{"compound": "Ni7Cu2", "space_group": "P-62m", "system": "(10-10) surface, 11.7 Å film", "method": "hybrid DFT (HSE06)", "remark": "doubtful: it includes the strain energy of another functional's geometry", "specific surface energy [J/m2]": 1.4}
{"compound": "Ca2AlSi", "space_group": "Amm2", "system": "(010) surface, 11.1 Å film", "method": "DFT (LDA)", "specific surface energy [J/m2]": 1.0}
{"compound": "Ru2CuAl3", "space_group": "P4/nmm", "system": "(100) surface, 4.2 Å film", "method": "SevenNet-l3i5 (machine-learned potential)", "specific surface energy [J/m2]": 1.7}
{"compound": "CoPt5Ni4", "space_group": "P4/mmm, #123", "system": "(1 1 0) surface plane, 7.6-Å-thick slab", "method": "EAM (force field)", "specific surface energy [J/m2]": 2.5}
{"compound": "CaY2Cu6", "space_group": "P6/mmm, #191", "system": "(10-10) surface plane, 18.8-Å-thick slab", "method": "HISS", "remark": "doubtful: it includes the strain energy of another functional's geometry", "specific surface energy [J/m2]": 1.2}
{"compound": "Cu2Ge3O8", "space_group": "C2/m, #12", "system": "(1 0 0) surface plane, 4.8-Å-thick slab", "method": "hybrid DFT (HSE06)", "remark": "not the ground state", "specific surface energy [J/m2]": 0.6}
{"compound": "MnFe3Co2", "space_group": "Cmmm, #65", "system": "(0 1 0) surface plane, 11.9-Å-thick slab", "method": "HSEsol", "remark": "doubtful: it includes the strain energy of another functional's geometry", "specific surface energy [J/m2]": 2.7}
{"compound": "Sr2HfBiO6", "space_group": "P2_1/c, #14", "system": "(0 1 0) surface plane, 8.9-Å-thick slab", "method": "MACE-MPA-0 (machine-learned potential)", "specific surface energy [J/m2]": 0.7}
{"compound": "Ca2LaBiO6", "space_group": "R-3, #148", "system": "(11-20) surface plane, 9.0-Å-thick slab", "method": "HISS+SOC", "remark": "doubtful: it includes the strain energy of another functional's geometry", "specific surface energy [J/m2]": 1.0}
{"compound": "La2NBi", "space_group": "P4/nmm, #129", "system": "(1 0 0) surface plane, 7.2-Å-thick slab", "method": "DFT-PBEsol", "specific surface energy [J/m2]": 1.0}
{"compound": "Ge5Si4C", "space_group": "R3m, #160", "system": "(11-20) surface plane, 5.7-Å-thick slab", "method": "DFT (LDA)", "remark": "doubtful: it includes the strain energy of another functional's geometry", "specific surface energy [J/m2]": 0.9}
{"compound": "C14 Mg2Lu", "system": "(10-10) surface plane, 15.4-Å-thick slab", "method": "hybrid DFT (HSE06)", "remark": "doubtful: it includes the strain energy of another functional's geometry", "specific surface energy [J/m2]": 0.9}